First-principles data

formula & space group & functional & bulk elastic modulus [GPa] \\
\hline
hexagonal Zr3C & P6322, #182 & DFT-PBEsol & 130 \\